| Crystal | Case | Functional | Remark | C_Q(¹¹⁵In) [MHz] | Quadrupolar asymmetry parameter η_Q |
|---|---|---|---|---|---|
| amorphous InGaZnO4 | In atom (neighbours O at 2.00, 2.11, 2.17, 2.24 and 2.25 Å; nearest metal Ga at 3.09 Å; 2.81 Å from the defect) at interstitial H (charge +1; as a hydroxyl; nearest metals Zn at 2.4 Å, Ga at 2.5 Å, In at 2.8 Å, In at 2.9 Å and Zn at 2.9 Å) | r2SCAN meta-GGA | such values missed their lab check, which had only other elements; a learned potential made the glass; includes a lasting rearrangement of the glass | -265 | 0.72 |